First-principles data

| compound | space group | system | method | remark | surface energy γ [J/m2] |
|---|---|---|---|---|---|
| (110)-oriented CuMoNi2 surface | P4/mmm | t_film = 5.5 Å | DFT-LDA | doubtful: it includes the strain energy of another functional's geometry | 2.86 |
| Cd2HgSeTe2 | Cm | (010) surface, 9.0 Å film | MS2 | doubtful: it includes the strain energy of another functional's geometry | 0.23 |
| (100)-oriented SbSiTi surface | P4/nmm | t_film = 10.8 Å | PET-OMAD-S (machine-learned potential) | - | 1.52 |
| CoAgAl | I4mm | (100) surface, 8.7 Å film | MACE-MPA-0 (machine-learned potential) | - | 1.39 |
| (110)-oriented B1 NZr surface | - | t_film = 9.7 Å | HSE06 hybrid DFT | doubtful: it includes the strain energy of another functional's geometry | 2.75 |
| (001)-oriented trirutile Cr2O6Te surface | - | t_film = 18.3 Å | r2SCAN+rVV10 | doubtful: it includes the strain energy of another functional's geometry | 1.91 |
| (110)-oriented Ir2NbSb2Y surface | Pmn2_1 | t_film = 8.0 Å | rVV10 | doubtful: it includes the strain energy of another functional's geometry | 1.80 |
| KNaRu2O6 | C2/c | (001) surface, 3.4 Å film | DFT (PBEsol) | not the ground state | 0.31 |